Calculated properties

| Crystal | Space group | System | Method | Remark | Result |
|---|---|---|---|---|---|
| Cs2LiBiBr6 | Fm-3m | +0.5% uniaxial strain along [111] | PBE+D3 | - | strain energy E_s 0.134 meV per atom; σ (uniaxial, tension positive) 0.153 GPa |
| K2SeBr6 | Fm-3m | +1% uniaxial strain along [110], other dimensions held | PBE | - | strain energy E_s 0.132 meV per atom; σ (uniaxial, tension positive) 0.175 GPa |
| beta-silicon nitride | P63/m | +2% uniaxial strain along [0001], other dimensions held | GFN1-xTB (tight binding) | - | strain energy E_s 5.171 meV per atom; σ (uniaxial, tension positive) 7.165 GPa |
| monoclinic Pb6S3Se2Te | P2/m | -1% uniaxial strain along [100] | PET-OMat-S (machine-learned potential) | - | strain energy E_s 0.400 meV per atom; σ (uniaxial, tension positive) -0.431 GPa |
| monoclinic Cu2CdSnO4 | C2/m | -3.6% biaxial strain in the (100) plane | SevenNet-0+D3(BJ) (machine-learned potential) | - | strain energy E_s 18.15 meV per atom; ⟨σ_∥⟩ (tension positive) -5.943 GPa |
| orthorhombic scandium niobate | Cmmm | +2.4% shear strain between [100] and [001] | PET-OMat-S (machine-learned potential) | - | strain energy E_s 2.618 meV per atom; stress in shear 2.814 GPa |
| tetragonal GaAlN2 | P4/mmm | -0.8% biaxial strain in the (001) plane | WC | - | strain energy E_s 1.673 meV per atom |
| trigonal In2GaN3 | P-3m1 | +1.5% biaxial strain in the (10-10) plane | LDA | - | strain energy E_s 5.202 meV per atom; ⟨σ_∥⟩ (tension positive) 5.043 GPa |
| osbornite (titanium nitride) | - | -1% uniaxial strain along [001] | PET-OMat-S (machine-learned potential) | - | strain energy E_s 1.466 meV per atom; σ (uniaxial, tension positive) -4.930 GPa |
| hexagonal diamond (carbon) | - | +2% biaxial strain in the (0001) plane | LCBOP (force field) | - | strain energy E_s 16.94 meV per atom; ⟨σ_∥⟩ (tension positive) 22.97 GPa |
| SrCuSb | P63/mmc | -1% uniaxial strain along [0001] | r2SCAN | - | strain energy E_s 0.556 meV per atom; σ (uniaxial, tension positive) -0.660 GPa |
| monoclinic Mg3Al4 | C2/m | +2% biaxial strain in the (001) plane | rev-vdW-DF2 | doubtful: it includes the strain energy of another functional's geometry | strain energy E_s -0.890 meV per atom |
| monoclinic CaMgCl4 | C2/m | -1% uniaxial strain along [010] | PBE+D3 | - | strain energy E_s 0.390 meV per atom; σ (uniaxial, tension positive) -0.487 GPa |
| orthorhombic MgCuP | Pnma | +1.5% shear strain between [100] and [001] | r2SCAN | - | strain energy E_s 0.626 meV per atom; stress in shear 0.907 GPa |
| perovskite potassium nickel trifluoride | - | +1.6% biaxial strain in the (001) plane | r2SCAN | doubtful | strain energy E_s 2.835 meV per atom; ⟨σ_∥⟩ (tension positive) 2.693 GPa |
| SiGe | Cm | -1.5% uniaxial strain along [100] | PET-OMat-S (machine-learned potential) | - | strain energy E_s 2.038 meV per atom; σ (uniaxial, tension positive) -1.977 GPa |
| orthorhombic AuAgGa4 | Pmn21 | -0.8% biaxial strain in the (010) plane | PET-OMAD-S (machine-learned potential) | doubtful: it relaxed to a cell whose proportions differ from the given one's by over 8% | strain energy E_s 0.528 meV per atom; ⟨σ_∥⟩ (tension positive) -0.574 GPa |
| cubic LaPd3Se4 | Pm-3n | -1.5% biaxial strain in the (110) plane | PBE | - | strain energy E_s 3.525 meV per atom; ⟨σ_∥⟩ (tension positive) -1.542 GPa |
| hexagonal In2GaAlO6 | P-6m2 | +1.6% uniaxial strain along [0001] | PBEsol | - | strain energy E_s 1.790 meV per atom; σ (uniaxial, tension positive) 3.416 GPa |
| cubic Mo4InSe8 | F-43m | +3% uniaxial strain along [110] | PET-OMat-S (machine-learned potential) | - | strain energy E_s 4.667 meV per atom; σ (uniaxial, tension positive) 2.384 GPa |
| SbGaSe2Te | Cm | +2% biaxial strain in the (100) plane | PBE+D3(BJ) | - | strain energy E_s 4.422 meV per atom; ⟨σ_∥⟩ (tension positive) 1.446 GPa |
| Mg2Pb | Fm-3m | +1.5% biaxial strain in the (001) plane | PBE | - | strain energy E_s 2.271 meV per atom; ⟨σ_∥⟩ (tension positive) 0.831 GPa |
| rhombohedral Li2TaNbO6 | R-3 | -2% biaxial strain in the (0001) plane | PBE | doubtful: it includes the strain energy of another functional's geometry | strain energy E_s 15.42 meV per atom |
| cubic Mo6PtAl | Pm-3 | -1.5% uniaxial strain along [110] | EAM (force field) | - | strain energy E_s 2.884 meV per atom; σ (uniaxial, tension positive) -3.771 GPa |